First-principles data

- Ni<sub>5</sub>(SeO<sub>3</sub>)<sub>4</sub>Br<sub>2</sub> (P-1): r²SCAN+U K<sub>0</sub> 58 GPa
- SrMn<sub>2</sub>F<sub>6</sub> (Pnma): r²SCAN+U K<sub>0</sub> 77 GPa
- alpha-PbO2-type magnesium fluoride: r2SCAN K<sub>0</sub> 102 GPa [observed: bulk modulus = 69 GPa (α-PbO2 type)]
- Tl<sub>2</sub>BaO<sub>2</sub> (R-3m): r2SCAN K<sub>0</sub> 29 GPa